| Compound | System | Theory | Remark | Mean S-Ir ICOHP for added S bonded to 4 Ir [eV] | avg. S-Ir bond order from ICOBI, added S on 4 Ir |
|---|---|---|---|---|---|
| initially clean Ir(100) after adsorption of 0.9 S atoms per nm² | 1.18 nm² cell | r2SCAN+rVV10 | from a provisional projection | -2.69 | 0.42 |